When a W_Si center in 4H-SiC in P6_3mc (4H polytype, charge 0, spin 1, on the quasi-cubic site of Si, about C3v symmetry) is calculated with PBEsol on HSE06 geometries, the spin population summed over all C atoms is 0.39 electrons, the spin population summed over all Si atoms is 0.39 electrons and the spin population summed over all W atoms is 1.23 electrons.